{"formula": "Ca2MgO3", "sg": "P-3m1", "xc": "r2SCAN", "remark": "without LO-TO splitting", "highest phonon wavenumber at q = 0 (without LO–TO splitting) [cm⁻¹]": 571}
{"formula": "HgCdS2", "sg": "No. 115", "case": "valence-band holes", "xc": "HSE06+SOC", "thermoelectric power (TEP) at 300 K with doping of 1e+18 per cubic centimetre [μV/K]": 577, "thermoelectric power (TEP) at 300 K with doping of 1e+19 per cubic centimetre [μV/K]": 380, "thermoelectric power (TEP) at 300 K with doping of 1e+20 per cubic centimetre [μV/K]": 192, "thermoelectric power (TEP) at 300 K with doping of 1e+21 per cubic centimetre [μV/K]": 59}